Bi2AlSe2BrCl4 (P-1) | r2SCAN+rVV10 | single-crystal elastic constant C24: 2.0 GPa | single-crystal elastic constant C25: -1.5 GPa | single-crystal elastic constant C26: -2.9 GPa | single-crystal elastic constant C34: 1.9 GPa | single-crystal elastic constant C35: -4.7 GPa | single-crystal elastic constant C36: -0.1 GPa
La2Ir4CuSi3 (P-4m2) | r2SCAN | single-crystal elastic constant C11: 238 GPa | single-crystal elastic constant C12: 149 GPa | single-crystal elastic constant C13: 135 GPa | single-crystal elastic constant C33: 241 GPa | single-crystal elastic constant C44: 62.5 GPa | single-crystal elastic constant C66: 72.2 GPa
SrCaLa2Se4 (P2/m) | r2SCAN+rVV10 | single-crystal elastic constant C44: 52.1 GPa | single-crystal elastic constant C55: 52.0 GPa | single-crystal elastic constant C66: 37.6 GPa | single-crystal elastic constant C15: -21.4 GPa | single-crystal elastic constant C25: 21.5 GPa | single-crystal elastic constant C35: 0.1 GPa
Al2Si2O5(OH)4 (Cc) | r2SCAN+rVV10 | single-crystal elastic constant C11: 160 GPa | single-crystal elastic constant C12: 33.7 GPa | single-crystal elastic constant C13: 9.4 GPa | single-crystal elastic constant C22: 151 GPa | single-crystal elastic constant C23: -0.6 GPa | single-crystal elastic constant C33: 87.3 GPa
Pd4Ag2Au3 (C2/m) | r2SCAN | single-crystal elastic constant C11: 185 GPa | single-crystal elastic constant C12: 134 GPa | single-crystal elastic constant C13: 136 GPa | single-crystal elastic constant C22: 186 GPa | single-crystal elastic constant C23: 145 GPa | single-crystal elastic constant C33: 185 GPa
La3Pt4Sn4 (Immm) | r2SCAN | single-crystal elastic constant C44: 40.9 GPa | single-crystal elastic constant C55: 30.7 GPa | single-crystal elastic constant C66: 53.5 GPa
VFeAs2 (Pmn21) | r2SCAN | single-crystal elastic constant C11: 187 GPa | single-crystal elastic constant C12: 79.6 GPa | single-crystal elastic constant C13: 70.3 GPa | single-crystal elastic constant C22: 224 GPa | single-crystal elastic constant C23: 95.5 GPa | single-crystal elastic constant C33: 224 GPa
FeGaIrO6 (P-31c) | r2SCAN+U | single-crystal elastic constant C11: 351 GPa | single-crystal elastic constant C12: 155 GPa | single-crystal elastic constant C13: 129 GPa | single-crystal elastic constant C33: 233 GPa | single-crystal elastic constant C44: 95.0 GPa | single-crystal elastic constant C15: -12.2 GPa
SrCaAl (C2/m) | r2SCAN | single-crystal elastic constant C44: 18.5 GPa | single-crystal elastic constant C55: 10.4 GPa | single-crystal elastic constant C66: 12.9 GPa | single-crystal elastic constant C15: 5.2 GPa | single-crystal elastic constant C25: -0.8 GPa | single-crystal elastic constant C35: -3.2 GPa
CaIr2Sn2 (P4/nmm) | r2SCAN | single-crystal elastic constant C11: 147 GPa | single-crystal elastic constant C12: 97.3 GPa | single-crystal elastic constant C13: 109 GPa | single-crystal elastic constant C33: 182 GPa | single-crystal elastic constant C44: 23.8 GPa | single-crystal elastic constant C66: 45.5 GPa
La3Ga4Si2 (C2/m) | r2SCAN | single-crystal elastic constant C44: 68.3 GPa | single-crystal elastic constant C55: 54.4 GPa | single-crystal elastic constant C66: 67.6 GPa | single-crystal elastic constant C15: -18.8 GPa | single-crystal elastic constant C25: 1.9 GPa | single-crystal elastic constant C35: -12.7 GPa
Na2Ni(CN)4·3H2O (P-1) | r2SCAN+rVV10 | single-crystal elastic constant C45: 2.2 GPa | single-crystal elastic constant C46: 0.2 GPa | single-crystal elastic constant C56: 1.2 GPa
Mg2NiRh2PdZn2 (P-4m2) | r2SCAN | single-crystal elastic constant C11: 249 GPa | single-crystal elastic constant C12: 70.5 GPa | single-crystal elastic constant C13: 119 GPa | single-crystal elastic constant C33: 201 GPa | single-crystal elastic constant C44: 91.7 GPa | single-crystal elastic constant C66: 43.2 GPa
Na2UW2O10 (P-1) | r2SCAN | single-crystal elastic constant C44: 47.0 GPa | single-crystal elastic constant C55: 29.5 GPa | single-crystal elastic constant C66: 38.5 GPa | single-crystal elastic constant C14: -1.6 GPa | single-crystal elastic constant C15: 11.4 GPa | single-crystal elastic constant C16: 12.7 GPa
TiIrSn (Cm) | r2SCAN | single-crystal elastic constant C11: 283 GPa | single-crystal elastic constant C12: 116 GPa | single-crystal elastic constant C13: 114 GPa | single-crystal elastic constant C22: 286 GPa | single-crystal elastic constant C23: 88.0 GPa | single-crystal elastic constant C33: 220 GPa
TmZnSn2 (P4/nmm) | r2SCAN | single-crystal elastic constant C11: 118 GPa | single-crystal elastic constant C12: 58.0 GPa | single-crystal elastic constant C13: 46.5 GPa | single-crystal elastic constant C33: 96.2 GPa | single-crystal elastic constant C44: 28.7 GPa | single-crystal elastic constant C66: 54.1 GPa